Simulation summary

aqueous half-reaction [Ce(HO2)3(H2O)4]⁺ + e⁻ ⇌ [Ce(HO2)3(H2O)3] + H2O, ligand, in any protonation state: peroxide by ωB97M-V/SMD//B3LYP-D4 with no outer waters and a literature proton hydration energy (remark: this method missed its lab check; the method's mean absolute error on like measurements is 0.49 V) → standard reduction potential vs SHE 0.65 V
aqueous half-reaction [Cu(C2H3O2)(H2O)5]⁺ + e⁻ ⇌ [Cu(C2H3O2)(H2O)] + 4 H2O, ligand, in any protonation state: acetate by ωB97M-V/SMD//B3LYP-D4 with no outer waters and a literature proton hydration energy (remark: this method missed its lab check; the method's mean absolute error on like measurements is 0.49 V) → standard reduction potential vs SHE 0.59 V
aqueous-phase redox equilibrium [MnF2(H2O)4]⁺ + e⁻ ⇌ [MnF2(H2O)4]⁰ by ωB97M-V/SMD//B3LYP-D4 with no outer waters and a literature proton hydration energy (remark: this method missed its lab check; the method's mean absolute error on like measurements is 0.49 V) → standard reduction potential vs SHE 0.87 V
electrochemical reduction of [SnF3(H2O)3]⁺(aq) by 2 e⁻ to give [SnF3]⁻(aq) with loss of 3 H2O by LC-ωPBE-D3(BJ)/SMD//B3LYP-D4 with no outer waters and a literature proton hydration energy (remark: the same calculation in ωB97M-V/SMD missed its lab check; the method's mean absolute error on like measurements is 0.44 V) → standard reduction potential vs SHE 0.36 V
the aqueous half-reaction [MoOF2(OH)3]²⁻ + H⁺ + e⁻ ⇌ [MoF2(OH)4]²⁻ by LC-ωPBE-D3(BJ)/SMD//B3LYP-D4 with no outer waters (remark: the same calculation in ωB97M-V/SMD missed its lab check; the method's mean absolute error on like measurements is 0.44 V) → standard reduction potential vs SHE -0.21 V
aqueous half-reaction [Fe(C2H9N2)(OH)(H2O)4]³⁺ + e⁻ ⇌ [Fe(C2H8N2)(H2O)4]²⁺ + H2O, ligand, in any protonation state: ethylenediamine by ωB97M-V/SMD//B3LYP-D4 with 12 explicit outer waters (remark: the method's mean absolute error on like measurements is 0.19 V) → standard reduction potential vs SHE 0.96 V
aqueous half-reaction [RuF2(OH)3(H2O)]⁻ + e⁻ ⇌ [RuF2(OH)3(H2O)]²⁻ by ωB97M-V/SMD//B3LYP-D4 with no outer waters and a literature proton hydration energy (remark: this method missed its lab check; the method's mean absolute error on like measurements is 0.49 V) → standard reduction potential vs SHE -0.11 V
the aqueous half-reaction [MnCl3(H2O)3] + e⁻ ⇌ [MnCl3(H2O)2]⁻ + H2O by r2SCAN-D4/SMD//B3LYP-D4 with 12 explicit outer waters (remark: the method's mean absolute error on like measurements is 0.30 V) → standard reduction potential vs SHE 0.86 V
aqueous half-reaction [CeF2(H2O)6]²⁺ + e⁻ ⇌ [CeF2(H2O)6]⁺ by r2SCAN-D4/SMD//B3LYP-D4 with 12 explicit outer waters (remark: the method's mean absolute error on like measurements is 0.30 V; Ce's f orbital was held fixed, which can move it by several kJ/mol) → standard reduction potential vs SHE 0.86 V
aqueous half-reaction [PtCl2(OH)2(H2O)2] + 2 H⁺ + 2 e⁻ ⇌ [PtCl2(H2O)2] + 2 H2O by r2SCAN-D4/SMD//B3LYP-D4 with no outer waters (remark: the same calculation in ωB97M-V/SMD missed its lab check; the method's mean absolute error on like measurements is 0.26 V) → standard reduction potential vs SHE 0.90 V
aqueous half-reaction [CuF3(H2O)]⁻ + e⁻ ⇌ [CuF3]²⁻ + H2O by r2SCAN-D4/SMD//B3LYP-D4 with no outer waters and a literature proton hydration energy (remark: the same calculation in ωB97M-V/SMD missed its lab check; the method's mean absolute error on like measurements is 0.26 V) → standard reduction potential vs SHE -0.78 V
the aqueous half-reaction [Sn(C6H4O2)(OH)2(H2O)2] + 2 e⁻ ⇌ [Sn(C6H4O2)(OH)2]²⁻ + 2 H2O, ligand, in any protonation state: catecholate by r2SCAN-D4/SMD//B3LYP-D4 with 12 explicit outer waters (remark: the method's mean absolute error on like measurements is 0.30 V) → standard reduction potential vs SHE -0.50 V
aqueous half-reaction [Cu(OH)3(H2O)] + H2O + H⁺ + e⁻ ⇌ [Cu(OH)2(H2O)3] by ωB97M-V/SMD//B3LYP-D4 with 12 explicit outer waters (remark: the method's mean absolute error on like measurements is 0.19 V) → standard reduction potential vs SHE 2.41 V
the aqueous half-reaction [Sn(OH)5(H2O)]⁻ + 2 H⁺ + 2 e⁻ ⇌ [Sn(OH)3]⁻ + 3 H2O by ωB97M-V/SMD//B3LYP-D4 with 12 explicit outer waters (remark: the method's mean absolute error on like measurements is 0.19 V) → standard reduction potential vs SHE 0.02 V
the aqueous half-reaction [MoOF3(OH)2]²⁻ + H⁺ + e⁻ ⇌ [MoF3(OH)3]²⁻ by r2SCAN-D4/SMD//B3LYP-D4 with no outer waters (remark: the same calculation in ωB97M-V/SMD missed its lab check; the method's mean absolute error on like measurements is 0.26 V; a species may have a lower form) → standard reduction potential vs SHE -0.69 V
the aqueous half-reaction [Fe(CN)5(H2O)]²⁻ + e⁻ ⇌ [Fe(CN)5(H2O)]³⁻, ligand, in any protonation state: cyanide by PBE0-D3(BJ)/SMD//B3LYP-D4 with no outer waters and a literature proton hydration energy (remark: the same calculation in ωB97M-V/SMD missed its lab check; the method's mean absolute error on like measurements is 0.38 V; a species may have a lower form) → standard reduction potential vs SHE -0.09 V
aqueous half-reaction [MoO2F4]²⁻ + e⁻ ⇌ [MoO2F4]³⁻ by LC-ωPBE-D3(BJ)/SMD//B3LYP-D4 with no outer waters and a literature proton hydration energy (remark: the same calculation in ωB97M-V/SMD missed its lab check; the method's mean absolute error on like measurements is 0.44 V) → standard reduction potential vs SHE -1.09 V
aqueous half-reaction [RuOF4(OH)]⁻ + 2 H⁺ + 2 e⁻ ⇌ [RuF4(OH)(H2O)]⁻ by PBE0-D3(BJ)/SMD//B3LYP-D4 with no outer waters (remark: the same calculation in ωB97M-V/SMD missed its lab check; the method's mean absolute error on like measurements is 0.38 V) → standard reduction potential vs SHE 1.59 V
aqueous half-reaction [CrO2Cl2(OH)]⁻ + H2O + 3 H⁺ + 3 e⁻ ⇌ [CrCl2(OH)2(H2O)2]⁻ by LC-ωPBE-D3(BJ)/SMD//B3LYP-D4 with no outer waters (remark: the same calculation in ωB97M-V/SMD missed its lab check; the method's mean absolute error on like measurements is 0.44 V) → standard reduction potential vs SHE 1.51 V
the aqueous half-reaction [Au(OH)2(H2O)2]⁺ + 2 H⁺ + 2 e⁻ ⇌ [Au(H2O)2]⁺ + 2 H2O by ωB97M-V/SMD//B3LYP-D4 with no outer waters (remark: this method missed its lab check; the method's mean absolute error on like measurements is 0.49 V) → standard reduction potential vs SHE 1.50 V
aqueous half-reaction [Cu(C2H7NO)2(H2O)2]²⁺ + e⁻ ⇌ [Cu(C2H7NO)2]⁺ + 2 H2O, ligand, in any protonation state: ethanolamine by r2SCAN-D4/SMD//B3LYP-D4 with 12 explicit outer waters (remark: the method's mean absolute error on like measurements is 0.30 V) → standard reduction potential vs SHE -0.16 V
the aqueous half-reaction [Fe(NH3)5(H2O)]³⁺ + e⁻ ⇌ [Fe(NH3)5(H2O)]²⁺ by ωB97M-V/SMD//B3LYP-D4 with 12 explicit outer waters (remark: the method's mean absolute error on like measurements is 0.19 V) → standard reduction potential vs SHE 0.84 V
aqueous half-reaction [WO2(OH)2(H2O)2] + H⁺ + e⁻ ⇌ [WO(OH)3(H2O)2] by ωB97M-V/C-PCM//B3LYP-D4 with no outer waters (remark: the same calculation in ωB97M-V/SMD missed its lab check) → standard reduction potential vs SHE -0.51 V
aqueous half-reaction [V(OH)(H2O)5]²⁺ + e⁻ ⇌ [V(OH)(H2O)5]⁺ by ωB97M-V/C-PCM//B3LYP-D4 with no outer waters and a literature proton hydration energy (remark: the same calculation in ωB97M-V/SMD missed its lab check) → standard reduction potential vs SHE -0.09 V